First-principles data

## Ta3Zn [Pm-3n]
DFT (r2SCAN) results
calculated band gap: 0.0 eV

## Zn2CdHgS3Se [#6], (001)-plane biaxial strain: -2.4%
DFT (PBEsol) results
calculated band gap: 0.5 eV

## MgZn3Se2Te2 [#156], -3.6% (0001) biaxial strain, out-of-plane dimension fixed
evGW@r2SCAN results
calculated band gap: 2.4 eV

## SrYSi4 [#119], fixed SrYAl4 cell
hybrid DFT (HSE06) results
calculated band gap: 0.0 eV

## MgPd2Sb [#71]
hybrid DFT (HSE06) results
calculated band gap: 0.0 eV

## SiN2 [Pa-3], +1% uniaxial strain along [111]
hybrid DFT (HSE06) results
calculated band gap: 6.6 eV

## HgIn4P4Se [#160]
r2SCAN+SOC results
calculated band gap: 0.6 eV

## ZrAuCu2 [#25], fixed ZrAuAg2 cell
hybrid DFT (HSE06) results
calculated band gap: 0.0 eV